| compound | system | functional | result |
|---|---|---|---|
| manganese-doped ZrO2 in the polar Pca2_1 phase, Mn on 3.12% of cation sites with compensating V_O on 1.56% of O sites | stress-free, one quasi-random Zr31MnO63 cell | r2SCAN+rVV10 | effective coordination number of Mn 5.6; mean bond length of Mn 2.163 Å; effective coordination number of Zr 6.7; mean bond length of Zr 2.143 Å; effective coordination number of O 3.4; mean bond length of O 2.143 Å |
| Mn-doped antipolar orthorhombic Pbca Hf0.5Zr0.5O2 with 9.38% Mn on the cation sites and 4.69% charge-compensating O vacancies on the O sites | stress-free, one quasi-random Zr15Hf14Mn3O61 cell | r2SCAN+rVV10 | effective coordination number of Mn 5.4; mean bond length of Mn 2.161 Å; effective coordination number of Hf 6.6; mean bond length of Hf 2.121 Å; effective coordination number of Zr 6.6; mean bond length of Zr 2.144 Å |